Simulation summary

Task: estimate the HISS result for a normal Si–Si bond in the vicinity of the Si(001)-SiO₂ interface (model no. 3) (1.5 Å into the Si from interface 1, at a site bonded to 1 O + 3 Si) (remark: one site in one model; one charge is only metastable; the same calculation in HSE06 missed its lab check).
Answer: thermodynamic charge-state transition energy (+2/0) from the top of the silicon valence band -0.60 eV

Q: What does r2SCAN meta-GGA give for a Si dangling bond (backed by three Si) near the interface of HfO2/SiO2 on Si(001) (model 2) (0.8 Å into the Si from interface 1, the upper (001) face of Si against SiO2) (remark: one site in one model; the same calculation in HSE06 failed its lab check)?
A: The thermodynamic charge-state transition energy (0/-1) from the top of the silicon valence band is 0.55 eV.

Task: estimate the r2SCAN meta-GGA result for a Si vacancy defect near the (001) Si/Si₄O₅N₂ interface (8.9 Å into the Si from interface 2, at a site bonded to 4 Si) (remark: one site in one model; a nearby site is lower; a lower state of another sort isn't counted; a broken-symmetry spin state; the same calculation in HSE06 missed its lab check).
Answer: thermodynamic charge-state transition energy (0/-1) from the top of the silicon valence band 0.52 eV

Q: What does TASK give for a two-Si-backed N dangling-bond trap near the Si₃N₄-on-Si(111) interface (0.8 Å into the amorphous Si3N4 from interface 1) (remark: one site in one model; the glass itself may hold the carrier; the same calculation in HSE06 missed its lab check)?
A: The thermodynamic charge-state transition energy (0/-1) from the top of the silicon valence band is 0.01 eV.

Task: estimate the TASK result for a Si vacancy defect near the (001) Si/HfO₂ interface (1.7 Å into the Si from interface 1, the upper (001) face of Si against HfO2, at a site bonded to 4 Si) (remark: one site in one model; a metastable level in HSE06; not converged with the cell's size; the same calculation in HSE06 missed its lab check).
Answer: thermodynamic charge-state transition energy (0/-1) from the top of the silicon valence band 0.60 eV

Q: What does HISS give for an N vacancy near the interface of Si2N2O on Si(001) (2.6 Å into the amorphous Si2N2O from interface 2, at a site bonded to 3 Si) (remark: one site in one model; the defect moves or rebonds away from this site; a lower state of another sort isn't counted; the same calculation in HSE06 missed its lab check)?
A: The thermodynamic charge-state transition energy (+1/0) from the top of the silicon valence band is 1.09 eV.